DFT results

tetragonal LaCu2Au4 (P4_2/ncm) / DFT (r2SCAN) / calculated density: 13.69 g/cm^3 / formation energy ΔEcp relative to the most competing phases: 85 meV/atom / cohesive energy: 4.03 eV atom⁻¹ / density of states at the Fermi energy: 0.30 per eV per atom
Ruddlesden-Popper Ba3Zr2S7 (P4_2/mnm) / r2SCAN+rVV10 / calculated density: 4.26 g/cm^3 / formation energy ΔEcp relative to the most competing phases: -1 meV/atom / cohesive energy: 5.56 eV atom⁻¹
monoclinic Ni3Pd5Te (C2/m) / DFT (r2SCAN) / calculated density: 10.55 g/cm^3 / cohesive energy: 4.16 eV atom⁻¹ / density of states at the Fermi energy: 0.732 per eV per atom
orthorhombic Mn2PtAl (Cmcm) / DFT (r2SCAN) / calculated density: 9.59 g/cm^3 / formation energy ΔEcp relative to the most competing phases: -26 meV/atom / cohesive energy: 4.59 eV atom⁻¹ / density of states at the Fermi energy: 0.44 per eV per atom